First-principles data

According to HSE06, Tc incorporated on the Ga sublattice in GaN (gallium mononitride) (charge +1, spin 1/2, about Cs symmetry, nucleus: Ga with 4 N at 1.93 to 1.99 Å, 3.21 Å from the atom with the most spin, mean of 2 alike) has a ⁶⁹Ga nuclear quadrupole coupling eQV_zz/h of 15.8 MHz, an asymmetry parameter η of 0.23, an integrated spin magnetization in the atom's Voronoi volume of 0.010 electrons, a s-projected spin magnetization within the atom's PAW sphere of 0.004 electrons, a l = 1 component of the spin population in the atom's PAW sphere of 0.008 electrons and a d-orbital spin population in the atom's PAW sphere of 0.001 electrons. According to PBEsol on HSE06 geometries, Li on Ga's site next to Zn on Ga's site in β-Ga2O3 in C2/m (charge 0, spin 1/2, on the Ga site with 4 O at a mean 1.84 Å and the Ga site with 4 O at a mean 1.84 Å, about C1 symmetry, nucleus: Ga with 6 O at 1.94 to 2.09 Å, 1.98 Å from the atom with the most spin) has a ⁶⁹Ga nuclear quadrupole coupling eQV_zz/h of 12.0 MHz and an integrated spin magnetization in the atom's Voronoi volume of -0.003 electrons.